PBEsol predicts that Fe₅Mn₂Ti (I4/mmm) (remark: doubtful: it relaxed to a cell whose proportions differ from the given one's by over 8%) has a lowest q = 0 optical phonon frequency ν_opt (minus sign if imaginary) of 137.6 cm-1.

PBEsol gives Cd₃Au₄Nb₂ (P-3m1) a lowest q = 0 optical phonon frequency ν_opt (minus sign if imaginary) of 40.77 cm-1.

PET-OMat-S (machine-learned potential) gives AgAuNi₂Sb₄ (P2/m) a lowest q = 0 optical phonon frequency ν_opt (minus sign if imaginary) of 49.27 cm-1.

MACE-MPA-0 (machine-learned potential) gives Al₅Pt₂Ti (P2/m) a lowest q = 0 optical phonon frequency ν_opt (minus sign if imaginary) of 60.34 cm-1.

MACE-MPA-0 (machine-learned potential) predicts that Mo₃Cr₂Nb₃ (Immm) has a lowest q = 0 optical phonon frequency ν_opt (minus sign if imaginary) of 101.0 cm-1.

PBEsol predicts that Nb₂Ti₄W₂Ta (C2/m) has a lowest q = 0 optical phonon frequency ν_opt (minus sign if imaginary) of 91.25 cm-1.

SOGGA gives BaKAs (F-43m) a lowest q = 0 optical phonon frequency ν_opt (minus sign if imaginary) of 105.4 cm-1 and a birefringence n∥ − n⊥ relative to the optic axis of 0.000.

vdW-DF2 predicts that TaSiC₂ (P-4m2) has a lowest q = 0 optical phonon frequency ν_opt (minus sign if imaginary) of 207.2 cm-1.

PET-OMat-S (machine-learned potential) predicts that AuCaP (I-4m2) has a lowest q = 0 optical phonon frequency ν_opt (minus sign if imaginary) of 54.64 cm-1.

r²SCAN gives In₂La₂Ge₂O (I4/mmm) a lowest q = 0 optical phonon frequency ν_opt (minus sign if imaginary) of 50.80 cm-1.

SevenNet-l3i5 (machine-learned potential) predicts that AuNiSn4 (I-4m2) has a lowest q = 0 optical phonon frequency ν_opt (minus sign if imaginary) of -49.10 cm-1.

r²SCAN predicts that La₂SmO₄Cl (P4/mmm) has a lowest q = 0 optical phonon frequency ν_opt (minus sign if imaginary) of 24.07 cm-1.